Computed values

Q: What does RPBE//r²SCAN+rVV10 give for the removal of one surface atom as H2O(g) on fluorinated wurtzite ZnO(0001) (5.6 bridging F/nm²) after adsorption of 7.4 HF/nm² (in-plane supercell area: 1.08 nm2) (remark: not checked against measurements; a rebuilt layer, which a real surface needn't reach; an upper bound; the polar slab has an unscreened field)?
A: The lowest-energy removal cost among the sites examined, any ligands taken off the surface is 0.23 eV.

Q: What does rev-vdW-DF2//r²SCAN+rVV10 give for the removal of one surface atom as TiF4(g) on F-covered TiN(100) at a coverage of 22.4 F atoms/nm², starting from the clean surface (in-plane supercell area: 0.71 nm2) (remark: not checked against measurements; a rebuilt layer, which a real surface needn't reach; an upper bound; the slab may be too thin)?
A: The lowest-energy removal cost among the sites examined, any ligands taken off the surface is 2.58 eV.